formula, space group, functional, volume [Å³ per atom]
Ga2InAl2N5, R3m, PBEsol, 9.6
TaNb2VO10, Pm, r²SCAN, 13.5